Computed values

substitutional N on an O site near the amorphous HfO2/amorphous InGaZn4O7 interface, within a-HfO2, 0.7 Å beyond interface 2, first shell of 3 Hf
functional: r2SCAN
remark: one site in one model; one charge is only metastable; the defect moves or rebonds away from this site; not converged with the cell's size; its depth differs with its charge; the same calculation in HSE06 missed its lab check
+4/-1 CTL referenced to the VBM of amorphous InGaZn4O7: 1.37 eV

interstitial Ga near the interface of amorphous Al2O3 on amorphous InGaZn4O7, 0.2 Å into the amorphous Al2O3 from interface 1, bonded to 4 O at charge +3, bonded to 3 O + 2 Zn at charge +1
functional: TASK
remark: one site in one model; includes a wider rearrangement of the stack; the defect moves or rebonds away from this site; not converged with the cell's size; its depth differs with its charge; the same calculation in HSE06 missed its lab check
+3/+1 CTL referenced to the VBM of amorphous InGaZn4O7: 1.96 eV